DFT results

Within PBEsol, CdHg3MgTe5 (R3m) is found to have an E_form of -0.32 eV/atom. LiYNiSn (F-43m) was studied in PBEsol, where its E_form equals -0.64 eV/atom. Within vdW-DF-cx, Mo3Pt2Cu3 (R32) (remark: doubtful: it includes the strain energy of another functional's geometry) is found to have an E_form of 0.11 eV/atom. KIF6 (R-3m) was studied in PBEsol, where its E_form equals -1.98 eV/atom. AlB₂N₃ (P-3m1) was studied in optB88-vdW (remark: doubtful: it includes the strain energy of another functional's geometry), where its E_form equals -0.69 eV/atom. Within SevenNet-0 (machine-learned potential), LiTiZr₂O₆ (I4/m) is found to have an E_form of -2.71 eV/atom. Within PBEsol, Ru3Cu2Co2 (C2/m) is found to have an E_form of 0.23 eV/atom. Ti₂SiC MAX phase was studied in LAK (remark: doubtful: it includes the strain energy of another functional's geometry), where its E_form equals -0.79 eV/atom. ordered WS₁.₅Se₀.₅ (P3m1) was studied in vdW-DF2, where its E_form equals -0.74 eV/atom. Within PET-OMat-S (machine-learned potential), Au6CdPb (Pmm2) (remark: doubtful: it relaxed to a cell whose proportions differ from the given one's by over 8%) is found to have an E_form of -0.06 eV/atom. Within r2SCAN, Mn3Co2PtIr2 (Fmm2) (remark: not the ground state; doubtful: the cells may be in different spin or electronic states, so their differences needn't come from the stated change) is found to have an E_form of -0.22 eV/atom. Within LDA, La₂InO₂ (I4/mmm) (remark: doubtful: it relaxed to a cell whose proportions differ from the given one's by over 8%) is found to have an E_form of -2.60 eV/atom. Within r2SCAN, Ta₃Mo₂Rh (P4/mmm) is found to have an E_form of -0.31 eV/atom. Within HSE06, Al₂Ga₂P₃As (P3m1) (remark: doubtful: it includes the strain energy of another functional's geometry) is found to have an E_form of -0.58 eV/atom. Within r2SCAN+D3(BJ), Ti4SnS10 (C2/m) is found to have an E_form of -1.35 eV/atom. Within PET-MAD-S 1.6 (machine-learned potential), Mg₂AgAu₃Cu₁₀ (Cm) is found to have an E_form of 0.00 eV/atom. Hf2Se (P63/mmc) was studied in optPBE-vdW, where its E_form equals -0.81 eV/atom. Within HSE06, Ba₄Zr₄O₁₁ (Amm2) (remark: doubtful) is found to have an E_form of -3.30 eV/atom. Ag₃TeO₃F₃ (R3) was studied in HSE06 (remark: doubtful: it relaxed to a cell whose proportions differ from the given one's by over 8%), where its E_form equals -0.98 eV/atom. SbMnSe₅ (P2₁/m) was studied in HSE06 (remark: doubtful: it includes the strain energy of another functional's geometry), where its E_form equals -0.20 eV/atom. Cs₂Rb₂KCuSb₂ (R-3m) was studied in HSE06, where its E_form equals -0.40 eV/atom. Re3WTe2S2Se4 (Pm) was studied in revTPSS (remark: doubtful: it includes the strain energy of another functional's geometry), where its E_form equals -0.19 eV/atom. Within LDA, ScIrSi3 (I4mm) (remark: doubtful: it includes the strain energy of another functional's geometry) is found to have an E_form of -0.68 eV/atom. Within r2SCAN, ordered Ga₀.₁₂₅Sc₀.₈₇₅N (R-3m) is found to have an E_form of -1.95 eV/atom.